Relaxed structures from a DFT study of a free-standing 3.66 nm thick (001) film of Al3Zr (I4/mmm); D023 structure, 25 atomic layers, both faces Al-terminated and cut 2.14 Å above the next Al/Zr layer

They can include metastable forms, forms that only their symmetry keeps from distorting, and reference structures, such as a clean host or a free molecule. Many lattices were held, and may come from another functional.

A film (26 Al and 8 Zr atoms), relaxed in PBEsol:
34
Lattice="3.998 0 0 0 3.998 0 0 0 49.4" pbc="T T F"
Al 1.999 0 7.642
Al 0 1.999 7.642
Al 0 0 9.73
Zr 1.999 1.999 9.774
Al 1.999 0 11.833
Al 0 1.999 11.833
Zr 1.999 1.999 13.856
Al 0 0 13.992
Al 1.999 0 16.111
Al 0 1.999 16.111
Al 1.999 1.999 18.263
Zr 0 0 18.364
Al 1.999 0 20.404
Al 0 1.999 20.404
Zr 0 0 22.445
Al 1.999 1.999 22.555
Al 1.999 0 24.7
Al 0 1.999 24.7
Al 0 0 26.845
Zr 1.999 1.999 26.955
Al 1.999 0 28.996
Al 0 1.999 28.996
Zr 1.999 1.999 31.036
Al 0 0 31.137
Al 1.999 0 33.289
Al 0 1.999 33.289
Al 1.999 1.999 35.408
Zr 0 0 35.544
Al 1.999 0 37.567
Al 0 1.999 37.567
Zr 0 0 39.626
Al 1.999 1.999 39.67
Al 1.999 0 41.758
Al 0 1.999 41.758

A film (26 Al and 8 Zr atoms), relaxed in r2SCAN:
34
Lattice="3.998 0 0 0 3.998 0 0 0 49.4" pbc="T T F"
Al 1.999 0 7.635
Al 0 1.999 7.635
Al 0 0 9.722
Zr 1.999 1.999 9.774
Al 1.999 0 11.834
Al 0 1.999 11.834
Zr 1.999 1.999 13.851
Al 0 0 14.006
Al 1.999 0 16.11
Al 0 1.999 16.11
Al 1.999 1.999 18.26
Zr 0 0 18.358
Al 1.999 0 20.405
Al 0 1.999 20.405
Zr 0 0 22.444
Al 1.999 1.999 22.561
Al 1.999 0 24.7
Al 0 1.999 24.7
Al 0 0 26.839
Zr 1.999 1.999 26.956
Al 1.999 0 28.995
Al 0 1.999 28.995
Zr 1.999 1.999 31.042
Al 0 0 31.14
Al 1.999 0 33.29
Al 0 1.999 33.29
Al 1.999 1.999 35.394
Zr 0 0 35.549
Al 1.999 0 37.566
Al 0 1.999 37.566
Zr 0 0 39.626
Al 1.999 1.999 39.678
Al 1.999 0 41.765
Al 0 1.999 41.765
